Computed values

| formula | space group | system | theory | remark | result |
|---|---|---|---|---|---|
| ferroelectric LiNbO3 | R3c | Cd substituting for Li, 1 in 8 | DFT-PBE | - | energy of substitution 3.84 eV |
| cubic ordered AlAs₀.₂₅P₀.₇₅ | No. 215 | - | DFT-PBE | - | atomic volume 21.6 Å^3/atom |
| orthorhombic Ta₂W₃Ge₂Si₈ | No. 42 | germanium-site gallium, x_Ga = 16.7% | DFT-r2SCAN | - | near-Fermi-level density of states (DOS, window half-width ≈ 0.4 eV) 0.240 states/eV per atom |
| monoclinic ordered Mg₀.₅Cd₀.₅S₀.₅Te₀.₂₅Se₀.₂₅ | No. 6 | - | DFT-r2SCAN | - | theoretical band gap 1.42 eV |
| monoclinic ordered Sn₀.₅Ge₀.₅Te | No. 6 | neutral tellurium antisite on the germanium site (site 1 of 2), 24-atom supercell | DFT-PBEsol | - | average outward breathing displacement of the defect's nearest neighbours 0.129 Å; maximum atomic displacement in the host lattice 0.282 Å |
| cubic MnRh₂Ti | No. 225 | neutral manganese antisite on the rhodium site, 32-atom supercell | DFT-PBEsol | - | near-Fermi-level density of states (DOS, window half-width ≈ 0.4 eV) 0.550 states/eV per atom; spin polarization around the Fermi energy 25.76 %; M_tot per cell 37.88 Bohr magnetons; largest atomic spin magnetic moment 3.638 Bohr magnetons |
| monoclinic LuTaO₄ (lutetium tantalate) | No. 7 | (010) slab, 15.1 Å slab | DFT (LDA) | - | ionization energy 7.62 eV |
| cubic barium fluoride | No. 225 | neutral fluorine vacancy, in the barium-rich limit, using a cell of 24 atoms | PBEsol+D3 | doubtful: it includes the strain energy of another functional's geometry | E_form 0.89 eV |